Computed values

| crystal | case | functional | result |
|---|---|---|---|
| gaseous IrF4 | - | PBE0-D3(BJ) | Ir-F distance (centre to ligand) 1.830 Å; intrinsic atomic orbital charge on the central Ir 1.83 e; Bader charge on the central Ir 2.10 e |
| product complex for the gas-phase ligand-exchange reaction IrF6 + Zn(C2H5)2 → Ir(C2H5)F5 + Zn(C2H5)F | on the quartet potential energy surface | ωB97X-D3(BJ) | Ir-F distance (bond that the reaction breaks) 4.79 Å; Ir-F Mayer bond order (bond that the reaction breaks) 0.00; Zn-C distance (bond that the reaction breaks) 4.84 Å; Zn-C Mayer bond order (bond that the reaction breaks) 0.00; Ir-C distance (bond that the reaction forms) 2.04 Å; Ir-C Mayer bond order (bond that the reaction forms) 0.96 |
| gas-phase ligand-exchange reaction IrF6 + BH3 → IrHF5 + BH2F | - | ωB97X-D3(BJ) | Ir-F distance (reacting bond in the first reactant) 1.83 Å; Ir-F Mayer bond order (reacting bond in the first reactant) 0.96; Hirshfeld charge on the Ir in the first reactant 0.87 e; B-H distance (reacting bond in the second reactant) 1.20 Å; B-H Mayer bond order (reacting bond in the second reactant) 0.98; Hirshfeld charge on the B in the second reactant 0.18 e |
| gaseous IrF2(NH2)⁺ | doublet, cation of: amidodifluoroiridium | ωB97X-D3(BJ) | Ir-F distance (center to ligand) 1.786 Å; Ir-N distance 1.776 Å; F-Ir-F angle 142 degrees; F-Ir-N angle 109 degrees |
| gaseous IrF2Cl | name: chlorodifluoroiridium | ωB97X-D3(BJ) | Ir-F distance (center to ligand) 1.839 Å; Ir-Cl distance 2.183 Å; Cl-Ir-F angle 99 degrees; F-Ir-F angle 163 degrees |
| gaseous IrF2⁻ | triplet, anion of: iridium difluoride | ωB97X-D3(BJ) | Ir-F distance (center to ligand) 1.901 Å; F-Ir-F angle 180 degrees |
| gaseous IrF6 | - | PBE0-D3(BJ) | Ir-F distance (centre to ligand) 1.831 Å; intrinsic atomic orbital charge on the central Ir 2.49 e; Bader charge on the central Ir 2.88 e |
| gaseous IrF2(OH)⁺ | doublet, cation of: difluoro(hydroxo)iridium | ωB97X-D3(BJ) | Ir-F distance (center to ligand) 1.768 Å; Ir-O distance 1.780 Å; F-Ir-F angle 137 degrees; F-Ir-O angle 112 degrees |
| gaseous IrF2(NH2)⁻ | doublet, anion of: amidodifluoroiridium | ωB97X-D3(BJ) | Ir-F distance (center to ligand) 1.956 Å; Ir-N distance 1.968 Å; F-Ir-F angle 176 degrees; smallest F-Ir-N angle 90 degrees; largest F-Ir-N angle 93 degrees |
| product complex for the gas-phase ligand-exchange reaction IrF6 + Al(CH3)3 → Ir(CH3)F5 + Al(CH3)2F | on the quartet potential energy surface | ωB97X-D3(BJ) | Ir-F distance (bond that the reaction breaks) 3.99 Å; Ir-F Mayer bond order (bond that the reaction breaks) 0.00; Al-C distance (bond that the reaction breaks) 4.72 Å; Al-C Mayer bond order (bond that the reaction breaks) 0.00; Ir-C distance (bond that the reaction forms) 2.02 Å; Ir-C Mayer bond order (bond that the reaction forms) 1.01 |
| gas-phase ligand-exchange reaction IrF6 + AlCl3 → IrClF5 + AlCl2F | - | ωB97X-D3(BJ) | Ir-F distance (reacting bond in the first reactant) 1.83 Å; Ir-F Mayer bond order (reacting bond in the first reactant) 0.96; Hirshfeld charge on the Ir in the first reactant 0.87 e; Al-Cl distance (reacting bond in the second reactant) 2.07 Å; Al-Cl Mayer bond order (reacting bond in the second reactant) 1.27; Hirshfeld charge on the Al in the second reactant 0.54 e |
| the reactant complex of the gas-phase ligand exchange IrF6 + Al(CH3)3 → Ir(CH3)F5 + Al(CH3)2F | quartet | ωB97X-D3(BJ) | Ir-F distance (bond that the reaction breaks) 2.04 Å; Ir-F Mayer bond order (bond that the reaction breaks) 0.34; Al-C distance (bond that the reaction breaks) 2.33 Å; Al-C Mayer bond order (bond that the reaction breaks) 0.50; Ir-C distance (bond that the reaction forms) 4.01 Å; Ir-C Mayer bond order (bond that the reaction forms) 0.00 |